Simulation summary

According to PBEsol, Ag2ZnAsSeS3 (space group Cm) (Cm order with 67% unlike pairs) has a density of states within about 0.4 eV of the Fermi energy of 0.313 states/eV per atom and a relative energy vs. P1 ordering of 12.89 meV atom⁻¹.
According to PBEsol, Si<sub>5</sub>S<sub>6</sub> (space group C2/m) (uniaxial strain ∥ [100]: +1.6%, transverse dimensions constant) has a density of states within about 0.4 eV of the Fermi energy of 0.292 states/eV per atom, an E<sub>strained</sub> − E<sub>unstrained</sub> of 1.605 meV atom⁻¹ and a uniaxial stress (+ tensile, − compressive) of 1.897 GPa.
According to r2SCAN+D3(BJ), C12H16Cl2AuN4O2 (space group P-1) (external pressure of 4 GPa) (remark: doubtful: the average over energy may be far from the value at the Fermi level itself, and can even change the other way) has a density of states within about 0.4 eV of the Fermi energy of 0.072 states/eV per atom.
At the SOGGA level, VCo<sub>5</sub>Ga<sub>6</sub> (space group Immm) shows a density of states within about 0.4 eV of the Fermi energy of 0.670 states/eV per atom, a DOS spin polarization near E<sub>F</sub> of 6.25 % and a max. atomic spin moment m<sub>s</sub> of 1.508 μB.
At the r2SCAN level, CoPtNi2Si4 (space group Amm2) (Amm2 order with 50% unlike pairs) shows a density of states within about 0.4 eV of the Fermi energy of 0.321 states/eV per atom and a ΔE relative to the I4mm ordered structure (100% unlike pairs) of -22.58 meV atom⁻¹.
At the HSE06 level, Y<sub>6</sub>Fe<sub>4</sub>AgAu (space group I4/mmm) (remark: doubtful: it relaxed to a cell whose proportions differ from the given one's by over 8%) shows a density of states within about 0.4 eV of the Fermi energy of 0.555 states/eV per atom, a DOS spin polarization near E<sub>F</sub> of -5.31 % and a max. atomic spin moment m<sub>s</sub> of 3.521 μB.
According to HSEsol, MnPdSb4 (space group P2/m) (spins up-up-down-down) has a density of states within about 0.4 eV of the Fermi energy of 0.357 states/eV per atom and a max. atomic spin moment m<sub>s</sub> of 3.191 μB.
At the vdW-DF2 level, Y<sub>4</sub>In<sub>2</sub>O (space group P2<sub>1</sub>/m) ((001) in-plane biaxial strain of +1%) shows a density of states within about 0.4 eV of the Fermi energy of 0.711 states/eV per atom.
At the HSE06 level, ReW<sub>3</sub>O<sub>12</sub> (space group Im-3m) (fixed U<sub>3</sub>ReO<sub>12</sub> cell) shows a density of states within about 0.4 eV of the Fermi energy of 0.146 states/eV per atom.
According to r2SCAN+D3(BJ), WTiSSe3 (space group C2/m) (at 0.5 GPa) has a density of states within about 0.4 eV of the Fermi energy of 0.499 states/eV per atom.
At the rVV10 level, VPt<sub>2</sub>SSe<sub>5</sub> (space group P3m1) (ferromagnetic) shows a density of states within about 0.4 eV of the Fermi energy of 0.427 states/eV per atom, a DOS spin polarization near E<sub>F</sub> of 63.51 % and a max. atomic spin moment m<sub>s</sub> of 1.466 μB.
At the r2SCAN level, Nb<sub>3</sub>Fe<sub>8</sub>Zn (space group P3m1) (remark: not the ground state) shows a density of states within about 0.4 eV of the Fermi energy of 0.796 states/eV per atom, a DOS spin polarization near E<sub>F</sub> of 4.80 % and a max. atomic spin moment m<sub>s</sub> of 2.277 μB.